Relaxed structures from a DFT study of the gas-phase ligand exchange HfI4 + TiCl4 → HfClI3 + TiCl3I

They can include metastable forms and fragments. Learned potentials proposed many of the starting structures.

An intermediate (4 Cl, 1 Hf, 4 I and 1 Ti atoms, singlet), relaxed in ωB97X-D3(BJ):
10
pbc="F F F"
Hf -1.701 -0.878 -0.233
I -3.575 -1.295 1.628
I -3.321 -0.652 -2.328
I -0.407 0.605 1.831
I -0.409 -3.16 -0.399
Ti 1.716 1.062 0.224
Cl -0.081 0.617 -1.436
Cl 2.773 1.604 2.054
Cl 2.213 2.8 -0.968
Cl 2.791 -0.702 -0.373
